Simulation summary

Heusler NbCo2Al, pressurized to 8 GPa / r2SCAN / magnetic moment: 0.5 μB/atom [expt.: NbCo2Al (L2_1, Fm-3m) at ambient pressure: saturation moment per atom 0.338 μB]
Hg2Zn3S3Te2 in R3m / MACE-MPA-0 (machine-learned potential) / softest optical mode frequency at q = 0 (negative if unstable): 19.80 cm⁻¹
Sn5Si8C in No. 160 / PBEsol / enthalpy of formation: 0.4 eV/atom
K3NaCl8F4 in I4/mmm / PBEsol / enthalpy of formation: -1.4 eV/atom
CaNbVO6 in No. 1 / r2SCAN (remark: doubtful: two programs disagree under PBEsol) / R at 589 nm: 17.06 % / optical constant k at λ = 193 nm: 1.302
RhIn3 in No. 62 / MACE-MPA-0 (machine-learned potential) / volume per atom: 21 Å3/atom
Ba3In2As2P2 in No. 8, -1.5% (001) biaxial strain / SOGGA / volume per atom: 28 Å3/atom
CaMg5InGa in No. 15, constrained to the CaMg5AlGa lattice / LDA / N(E) within ~0.4 eV of EF: 0.349 states/eV per atom